With HSE06 hybrid DFT, we obtain for LiHgBi (space group Cmcm) a density of states within about 0.2 eV of the Fermi energy of 0.343 states/eV per atom.
Calculations on Ti₂CoMg (space group F4̄3m, no. 216) with PET-OMat-S (machine-learned potential) yield a formation energy of 0.1 eV/atom.